* NaSbSe<sub>2</sub> (Cc, no. 9): mBJ theoretical TB-mBJ direct–fundamental bandgap difference ΔE<sub>g</sub> 0.14 eV
* SrCaPb (F-43m, no. 216): mBJ theoretical TB-mBJ direct–fundamental bandgap difference ΔE<sub>g</sub> 0.00 eV
* BiTeI (Pnma, no. 62): mBJ theoretical TB-mBJ direct–fundamental bandgap difference ΔE<sub>g</sub> 0.05 eV
* Li<sub>2</sub>Ag<sub>4</sub>O<sub>3</sub> (C2/m, no. 12): mBJ theoretical TB-mBJ direct–fundamental bandgap difference ΔE<sub>g</sub> 0.07 eV
* KVN<sub>2</sub> (P4/nmm, no. 129): mBJ theoretical TB-mBJ direct–fundamental bandgap difference ΔE<sub>g</sub> 0.00 eV
* Sr<sub>2</sub>SnI<sub>6</sub> (P-3m1, no. 164): mBJ theoretical TB-mBJ direct–fundamental bandgap difference ΔE<sub>g</sub> 0.14 eV
* CsHg<sub>2</sub>AlS<sub>4</sub> (C222<sub>1</sub>, no. 20): mBJ theoretical TB-mBJ direct–fundamental bandgap difference ΔE<sub>g</sub> 0.26 eV
* MgIn<sub>2</sub>SnSb<sub>4</sub> (I-4, no. 82): mBJ theoretical TB-mBJ direct–fundamental bandgap difference ΔE<sub>g</sub> 0.00 eV